Calculated properties

With RPBE on rescaled rev-vdW-DF2 geometries, we obtain for a layer of F adatoms on Sc-terminated ScSi(010) (axes c < a < b, 5.2 F atoms/nm²) (remark: the same calculation in rev-vdW-DF2 missed its lab check on pure metals) an E_ads per F atom vs. gas-phase HF − ½ H2, negative when exothermic of -1.97 eV.